DFT results

* CaFeO2 (Cmmm): DFT-PBE (remark: not the ground state) density 4.418 g/cm³, mean distance to the nearest neighbour 2.274 Å, lattice constant a 6.614 Å, lattice constant b 9.097 Å, lattice constant c 3.197 Å, mean distance from the Ca site to its 6 nearest neighbours 2.291 Å
* B1 PbTe: DFT-PBEsol density 8.368 g/cm³, mean distance to the nearest neighbour 3.215 Å, lattice constant a 6.429 Å, mean distance from the Pb site to its 6 nearest neighbours 3.215 Å; vs expt.: density = 8.16 g/cm³ (300 K), a = 6.462 Å (298 K)